Calculated properties

Calculations on Sn₂Ge₂RuP₄ (#1) with PET-MAD-S 1.6 (machine-learned potential) yield a ΔHf of -0.21 eV atom⁻¹.
Calculations on carbon (#166) (applied [1-100]–[0001] shear of +2.4%) with rVV10 (remark: doubtful: the cell may not be fully relaxed) yield a strain energy Es of -0.040 meV/atom and a σ_shear of -0.039 GPa.
With r2SCAN0, we obtain for LiBa4AuC2O10 (I-42m) a calculated band gap of 5.16 eV.
Calculations on SbSeCl (#12) (ε_biax = +2% in the (100) plane) with HISS+SOC yield a calculated minimum direct energy gap of 2.110 eV.
With r2SCAN+D3(BJ), we obtain for intermetallic Sr₂GaAl (#160) (remark: doubtful) a Fermi velocity averaged over the Fermi surface of 3.074 10⁵ m/s.
Calculations on Ge₃Si₄ (#160) with TASK yield a calculated band gap of 0.89 eV.
With MS-PBEl, we obtain for CaMgSb (calcium magnesium antimonide) (#139) a ΔHf of -0.73 eV atom⁻¹.
Calculations on intermetallic Pt₂CuAl (#65) with DFT-PBEsol yield a ΔHf of -0.67 eV atom⁻¹.
Calculations on CSi₃ (#10) with DFT (LDA) yield a cell volume per atom of 13.3 A^3/atom.
With PET-OMat-S+D3(BJ) (machine-learned potential), we obtain for Mg₄SeTe₃ (#121) a cell volume per atom of 31.1 A^3/atom.
With PET-MAD-S 1.6 (machine-learned potential), we obtain for Cs₂SiCl₆ (#225) a G_VRH of 6.90 GPa, an E_VRH of 17.30 GPa, an elastic stiffness c11 of 18.27 GPa, an elastic stiffness c12 of 8.40 GPa, an elastic stiffness c44 of 8.64 GPa and a ν (Hill average) of 0.253.
With DFT-PBEsol, we obtain for intermetallic VMo₄ (#166) an intrinsic resistivity at 300 K of 5.2 μΩ-cm.